Formula & Space group & System & Theory & Remark & Theoretical maximum bandgap in the neighbourhood of the Fermi energy [eV] & Theoretical HOMO-LUMO gap [eV] \\
\hline
Rb2LiInF6 & Fm-3m & neutral Rb vacancy, 40-atom cell & RS-DDH & doubtful: the k-mesh, or the interpolation on it, may be too coarse & 9.163 & 0.000 \\